{"compound": "zinc germanium dinitride", "space_group": "No. 156", "method": "DFT-PBE", "lowest zone-center optical phonon frequency (negative if imaginary) [1/cm]": 119.1}